Computed values

At the r²SCAN with independent particles and HSE06's gap, where absorption reaches 1 per μm level, Na7Sn2I11 (sodium tin iodide) (C2/m, no. 12) (gap: HSE06, wavelength: 589, thickness: 500) shows a photon energy at which absorption reaches 1 per μm of 2.23 eV.

According to r²SCAN+rVV10 with independent particles and HSE06's gap, where absorption reaches 1 per μm, LiBaAs (lithium barium arsenide) (P6_3/mmc, no. 194) has a photon energy at which absorption reaches 1 per μm of 1.58 eV.

According to r²SCAN+rVV10 with independent particles and HSE06's gap, where absorption reaches 1 per μm, Li3AgS2 (lithium silver sulfide) (Ibam, no. 72) (gap: HSE06, wavelength: 589, thickness: 500) has a photon energy at which absorption reaches 1 per μm of 3.73 eV.

According to r²SCAN+D4 with independent particles and r²SCAN+D4's gap, where absorption reaches 1 per μm, antimony selenoiodide (P3m1, no. 156) (gap: own, wavelength: 589, thickness: 500) (remark: by direct transitions alone, 0.07 eV above the indirect gap) has a photon energy at which absorption reaches 1 per μm of 1.46 eV.

According to r²SCAN+rVV10 with independent particles and HSE06's gap, where absorption reaches 1 per μm, Rb2CuAlSb2 (rubidium copper aluminum antimonide) (Pmmn, no. 59) (remark: by direct transitions alone, 0.12 eV above the indirect gap) has a photon energy at which absorption reaches 1 per μm of 0.73 eV.

At the an independent-particle absorption spectrum (r²SCAN, shifted to HSE06's gap) level, LiCuZrS3 (lithium copper zirconium sulfide) (Cmcm, no. 63) shows a photon energy at which absorption reaches 1 per μm of 1.38 eV, an electronic permittivity by independent particles of 8.24, a long-wave birefringence by independent particles of 0.385, a long-wave refractive index by independent particles of 2.87, a spread of the onset of absorption between polarisations of 0.96 eV and a computed height of the onset of absorption above the band gap of 0.04 eV.

According to r²SCAN with independent particles and HSE06's gap, where absorption reaches 1 per μm, CaMgBeN2 (C2/m) (remark: by direct transitions alone, 0.91 eV above the indirect gap) has a photon energy at which absorption reaches 1 per μm of 2.89 eV.

At the r²SCAN+rVV10 with independent particles and HSE06's gap, where absorption reaches 1 per μm level, NaBaP (P4/nmm) (remark: by direct transitions alone, 0.11 eV above the indirect gap) shows a photon energy at which absorption reaches 1 per μm of 1.17 eV.

According to an independent-particle absorption spectrum (r²SCAN, shifted to HSE06's gap), potassium hexabromoselenate (Fm-3m, no. 225) (remark: by direct transitions alone, 0.24 eV above the indirect gap) has a photon energy at which absorption reaches 1 per μm of 2.70 eV.

According to an independent-particle absorption spectrum (r²SCAN+D4, shifted to HSE06's gap), thorium nitride chloride (P4/nmm, no. 129) (remark: by direct transitions alone, 1.04 eV above the indirect gap) has a photon energy at which absorption reaches 1 per μm of 4.61 eV.

According to r²SCAN+rVV10 with independent particles and r²SCAN+rVV10's gap, where absorption reaches 1 per μm, orthorhombic indium monosulfide (remark: by direct transitions alone, 0.60 eV above the indirect gap) has a photon energy at which absorption reaches 1 per μm of 2.01 eV.

According to an independent-particle absorption spectrum (r²SCAN, shifted to HSE06's gap), rhombohedral germanium selenide (R3m, no. 160) has a photon energy at which absorption reaches 1 per μm of 0.71 eV, an electronic permittivity by independent particles of 25.69, a spread of the onset of absorption between polarisations of 0.08 eV and a computed height of the onset of absorption above the band gap of 0.04 eV.